Computed values

* RhAuCu2 [P4/mmm], (110) facet, 7.8 Å film: TM work function 5.02 eV